Computed values

crystal, system, theory, remark, result
glassy phosphosilicate network of composition Si32P4O74 with 0.125 P atoms per Si, "reaction Si-O + CH3OH → Si-OCH3 + H-O of one molecule with one Si-O bond, minimum over the sampled bonds of this type", r²SCAN+rVV10, this method missed its lab check on reaction energies; the glass is a bond-switching model, "energy of reaction from the separated gas molecule and glass, negative when energetically favored -0.67 eV"
amorphous SiOCN with 11% H (modelled as Si40O40N18C10H14), "reaction Si-C + CH3OH → Si-OCH3 + H-C of one molecule with one Si-C bond, at one 1.88 Å bond picked as typical, with the attacked Si bonded to 2 O, 1 N and 1 C, and the leaving C to 2 H and 2 Si at angles of 106°, 106° and 129° to the bond", PBE0-D3(BJ) on r²SCAN+rVV10 geometries, the same calculation in r2SCAN+rVV10 missed its lab check on reaction energies; the glass is a bond-switching model, "energy of reaction from the separated gas molecule and glass, negative when energetically favored 0.30 eV"
reaction Si(CH3)3(OCH(CH2N(CH3)2)(CH3))* → Si(CH3)2(OCH(CH2N(CH3)2)(CH3))* + CH3* on Ni(111), -, optB88-vdW//rev-vdW-DF2, not checked against measurements, reaction energy with each species adsorbed separately -0.32 eV
reaction Ti(cyclo[CCHCHCHCH])(Cp)* → Ti(Cp)* + cyclo[CCHCHCHCH]* on Si/Ti-terminated Ti5Si3(0001), -, optB88-vdW//rev-vdW-DF2, "this method puts whole depositions too far uphill; the program warned about an electronic state; an adsorbate's ring lies on the surface, and has nearly left its metal", reaction energy with each species adsorbed separately 0.05 eV
unpassivated Co(0001) surface, "reaction SiHMe3 → SiMe3* + H* (dissociative adsorption), A = 0.84 nm² per surface cell", rev-vdW-DF2//r²SCAN+rVV10, not checked against measurements, "reaction energy relative to the separated reactants -1.26 eV; reaction energy for the lowest-energy site found, from separated reactants to product -1.40 eV"
"AlSb (110) surface, otherwise clean", "reaction C2H5* + H* → C2H6(g) (recombinative desorption) at two bonded surface atoms (Al-C2H5 and Sb-H), A = 1.61 nm² per surface cell", rev-vdW-DF2//r²SCAN+rVV10, not checked against measurements, "energy change of reaction, final state = separated products -0.19 eV; ΔE_r to the adsorbed product state, prior to desorption -0.41 eV; E_des of the gaseous product 0.22 eV"
elementary step H2* → 2H* on Ir(111) with a Cl precoverage of 7.8 × 10¹⁴ atoms/cm², in-plane cell area 1.03 nm², optB88-vdW//rev-vdW-DF2, not checked against measurements; the search may have missed a lower arrangement of the layer, reaction energy with each species adsorbed separately -0.17 eV
the reaction Ni(CH2CHCH2)2* + H* → Ni(CH2CHCH2)* + CH3CHCH2* on Ni-terminated δ-Ni2Si(100) (axes b < a < c), -, RPBE//rev-vdW-DF2, this method puts whole depositions too far uphill, reaction energy with each species adsorbed separately -0.82 eV
reaction Zr(CH3O)(MeCp)2(CH3)* + H* → Zr(MeCp)2(CH3)* + CH3OH* on Al-terminated D023-ZrAl3(110), -, RPBE//rev-vdW-DF2, this method puts whole depositions too far uphill, reaction energy with each species adsorbed separately 0.61 eV
decomposition of chemisorbed or physisorbed Hf(NH2)F to surface-bound Hf(NH)F and H on Hf/N-terminated HfN(100), -, r²SCAN+rVV10//rev-vdW-DF2, this method puts whole depositions too far uphill, reaction energy with each species adsorbed separately -0.53 eV
amorphous Hf2Si2O5N2, "reaction Si-O + H2 → Si-H + H-O of one molecule with one Si-O bond, at one 1.63 Å bond picked for a low product, with the attacked Si bonded to 1 O and 3 N, and the leaving O to 1 Si and 2 Hf at angles of 123° and 126° to the bond", rev-vdW-DF2 on r²SCAN+rVV10 geometries, the same calculation in r2SCAN+rVV10 missed its lab check on reaction energies; a learned potential made the glass; other bonds change too; the search is unsure in glasses with a metal, "energy of reaction from the separated gas molecule and glass, negative when energetically favored 0.02 eV"
the reaction HCHO* → HCO* + H* on Rh(111) precovered with 3.0 PF3 per nm², 1.01 nm² cell, RPBE//rev-vdW-DF2, not checked against measurements, reaction energy with each species adsorbed separately -0.44 eV
H-covered InN(0001) surface, "reaction SiH2Cl2(g) + H* → SiH2Cl* + HCl(g) (exchange with a surface group; the molecule's Cl atom bonds to the surface group's H atom, and the rest of the molecule stays on the surface) at a surface In atom, 0.75 ML H coverage, 1.30 nm² surface cell", ωB97M-V//r²SCAN+rVV10, not checked against measurements; other bonds change too, "ΔE_rxn from the separated reactants to the separated products 0.51 eV; E_rxn with the gaseous product still adsorbed, relative to the separated reactants -0.29 eV; E_des of the gaseous product 0.80 eV"
bare a-Al2O3, "etch step ClF3(g) → ClF2 (on 1 Al and 1 O) + F (on 1 Al) (ClF3 breaking its Cl-F bond), simulation cell of 1.11 nm²", rev-vdW-DF2//r²SCAN+rVV10, not checked against measurements; a lower product lies off this path; one patch of a glass that a learned potential made, reaction energy from separated reactants to product -3.39 eV
the reaction HCOOH* → HCO* + OH* on Ru(0001) precovered with 2.9 PF3 per nm², 1.02 nm² cell, RPBE//rev-vdW-DF2, not checked against measurements, reaction energy with each species adsorbed separately 0.09 eV
otherwise H-covered Si(001)-2×1 with unrebonded SB steps, "reaction BH2* + H* → BH* + H2(g) (elimination from an adsorbed fragment; the group's H leaves with the other site's H) at two neighbouring atoms of a step's edge (Si-BH2 and Si-H), 4.73 nm² cell", HSE06-D3(BJ)//r²SCAN+rVV10, not checked against measurements, energy change of reaction to the separated products at the most favorable site identified 1.57 eV